Calculated properties

[PBEsol] Al4As3Sb (Cm): minimum optical phonon frequency ω_min at the Γ point (imaginary modes negative) = 57.35 cm^-1